First-principles data

When Ag2AuI3 (P3m1) is calculated with HSE, the theoretical band gap E$_g$ is 1.5 eV.
When AlCuGeSiAs$_4$ (I$\bar{4}$, No. 82) is calculated with HSE, the theoretical band gap E$_g$ is 1.2 eV.
When ordered Cs$_{0.5}$Rb$_{0.5}$N$_3$ (P4/nbm, No. 125) is calculated with HSE, the theoretical band gap E$_g$ is 5.3 eV.
We ran HSE on K2Zn2AlAs3 (Pm) and found that its theoretical band gap E$_g$ is 1.3 eV.
We ran HSE on TlCuHgI4 (I-4) and found that its theoretical band gap E$_g$ is 2.3 eV.
We ran r2SCAN+rVV10 on Ti2O3(C2O4) (P-1) and found that its theoretical band gap E$_g$ is 2.4 eV.
When ordered CsZnAs$_{0.5}$P$_{0.5}$ (P$\bar{6}$m2, No. 187) is calculated with HSE, the theoretical band gap E$_g$ is 1.0 eV.
When HgC$_4$F$_6$ (P$\bar{1}$, No. 2) is calculated with r2SCAN+D4, the theoretical band gap E$_g$ is 4.0 eV.